HSE gives the Mg₂SSe(010) surface [Pmmn] (16.0-Å-thick slab) a calculated minimum vertical band gap of 3.220 eV.